Computed values

Task: estimate the r2SCAN+rVV10//rev-vdW-DF2 result for the Rh(cod)(Cp)* → Rh(cyclo-CH₂CH₂CHCHCH₂CHCHCH)(Cp)* + H* step on Rh(211) (cod: 1,5-cyclooctadiene) (remark: the same calculation in rev-vdW-DF2 missed its lab check; an adsorbate's ring lies on the surface, and has nearly left its metal; the slab's lower magnetic state isn't used).
Answer: activation energy from the adsorbed reactant 0.44 eV

Task: estimate the r2SCAN+rVV10//rev-vdW-DF2 result for the reaction Ir(cod)(Cp)* → Ir(cod)* + (Cp)* on Ir(100) (cod: 1,5-cyclooctadiene) (remark: the same calculation in rev-vdW-DF2 missed its lab check; DFT didn't follow the whole path).
Answer: activation energy from the adsorbed reactant 0.21 eV and transition-state energy relative to the gas-phase reactant -1.99 eV